Simulation summary

## trigonal yttrium oxide fluoride, at 600 K
r2SCAN results
cubic force at classical thermal amplitudes (% of harmonic): 21
4ph percentage of the scattering rate of heat-carrying modes: 10
percent of lattice heat conduction due to interband phonon tunneling: 15

## monoclinic OsPr$_{2}$LiO$_{6}$ (No. 14), at 300 K
r2SCAN results
cubic force at classical thermal amplitudes (% of harmonic): 16
4ph percentage of the scattering rate of heat-carrying modes: 7
percent of lattice heat conduction due to interband phonon tunneling: 9